{"formula": "TiSn3S7Te", "sg": "P3m1, trigonal", "case": "+1.2% axial strain in the [11-20] direction", "xc": "LDA", "remark": "doubtful: the average over energy may be far from the value at the Fermi level itself, and can even change the other way", "DOS within ~0.4 eV of EF [states/eV per atom]": 0.304}
{"formula": "FeBi2", "sg": "I4/mcm", "case": "spins up-down-up-down", "xc": "r2SCAN", "DOS within ~0.4 eV of EF [states/eV per atom]": 0.722, "highest spin magnetic moment among all atomic sites [μB]": 2.956}
{"formula": "TaMoSSe3", "sg": "P-3m1", "case": "at 8 GPa", "xc": "LDA (VWN)", "DOS within ~0.4 eV of EF [states/eV per atom]": 0.361}
{"formula": "Ir3Rh3Pt2Al8", "sg": "Fmm2", "case": "Fmm2 order with 43% unlike pairs", "xc": "r2SCAN+SOC", "DOS within ~0.4 eV of EF [states/eV per atom]": 0.262}
{"formula": "V7Pd9", "sg": "I4/mmm, tetragonal", "case": "keeping the Mn7Pd9 lattice", "xc": "r2SCAN", "DOS within ~0.4 eV of EF [states/eV per atom]": 1.259}
{"formula": "SrCaIr2In8", "sg": "Pmm2", "xc": "r2SCAN", "DOS within ~0.4 eV of EF [states/eV per atom]": 0.266}
{"formula": "CaCrCoC2", "sg": "I-4m2, tetragonal", "case": "parallel spins", "xc": "PBEsol", "DOS within ~0.4 eV of EF [states/eV per atom]": 0.687, "spin polarization around the Fermi energy [%]": -4.37}
{"formula": "HfMn2Ga5", "sg": "I4/mmm, tetragonal", "case": "magnetic moments reversed on every other (101) plane", "xc": "PBEsol", "DOS within ~0.4 eV of EF [states/eV per atom]": 0.748, "highest spin magnetic moment among all atomic sites [μB]": 2.171, "E − EFM (FM-initialized reference) [meV per Mn atom]": 266.9}